Simulation summary

With DFT-HSE06, we obtain for near-interfacial V_O in an amorphous HfO2/Al2O3 bilayer, both layers amorphous (distance to interface 2 = 5.1 Å, in a-Al2O3, Al coordination number 3) (remark: one site in one model; not converged with the cell's size; a lower structure may be missing; this method missed its lab check) a defect level (+2/0) above EV of a-HfO2 of 3.46 eV, a (+2/0) charge transition level below the CBM of amorphous HfO2 of 2.10 eV, a defect level (+2/0) above EV of a-Al2O3 of 3.41 eV and a (+2/0) charge transition level below the CBM of amorphous Al2O3 of 2.03 eV.
Calculations on V_O + H near the interface of a-HfO2 on a-SiO2 (z = 1.2 Å into amorphous HfO2, with z = 0 at interface 1) with DFT-r2SCAN (remark: one site in one model; the glass itself may hold the carrier; includes a wider rearrangement of the stack; its rebonding leaves an atom further out short of a bond; its depth differs with its charge; the same calculation in HSE06 missed its lab check) yield a defect level (+1/-1) above EV of a-HfO2 of 3.77 eV.